Simulation summary

According to PBEsol, a neutral Mo-on-W antisite (site 3 of 3) in Mo2W4C3 [Cm] (27-atom cell) has an electronic DOS in a window of about ±0.4 eV centered on the Fermi energy of 0.577 states/eV per atom.
According to LDA, NbYN2 [Pnma] has an electronic DOS in a window of about ±0.4 eV centered on the Fermi energy of 0.275 states/eV per atom.
According to LAK, La6AlCrO2 [Fm-3m] has an electronic DOS in a window of about ±0.4 eV centered on the Fermi energy of 0.792 states/eV per atom, a near-EF spin polarization of -3.15 % and a largest on-site spin moment of 4.048 μB.
At the PBEsol level, Cr substituting for Al in A15 Nb3Al [Pm-3n] (1 in 16) shows an electronic DOS in a window of about ±0.4 eV centered on the Fermi energy of 1.200 states/eV per atom.
At the PBEsol level, a neutral W vacancy (site 1 of 4) in Ta2W4Mo [Cm] (28-atom cell) shows an electronic DOS in a window of about ±0.4 eV centered on the Fermi energy of 0.596 states/eV per atom.
At the PBEsol level, a Hg-on-Al substitution (site 2 of 6) in Al6Cu2Ni3Co [P4mm] (16.7% Hg) shows an electronic DOS in a window of about ±0.4 eV centered on the Fermi energy of 0.380 states/eV per atom, a near-EF spin polarization of 2.98 %, a total magnetization of the cell of 0.285 μB and a largest on-site spin moment of 0.316 μB.
At the PBEsol level, Np2Se5 [P42/nmc] shows an electronic DOS in a window of about ±0.4 eV centered on the Fermi energy of 1.780 states/eV per atom, a near-EF spin polarization of 91.84 % and a largest on-site spin moment of 3.197 μB.
According to HSE06, CoRu3Sc2 [R-3m] has an electronic DOS in a window of about ±0.4 eV centered on the Fermi energy of 0.470 states/eV per atom, a near-EF spin polarization of -19.64 % and a largest on-site spin moment of 1.914 μB.